MgCdZn2O4 (P3m1) by SevenNet-0+D3(BJ) (machine-learned potential) => E_f -1.66 eV/atom
AuIn3Sn4 (C2/m) by GGA-PBE => E_f 0.03 eV/atom
Ba2ZrNbO6 (Fm-3m) by GGA-PBE => E_f -3.09 eV/atom
InGa2AlAs4 (Pm) by GGA-PBE => E_f -0.33 eV/atom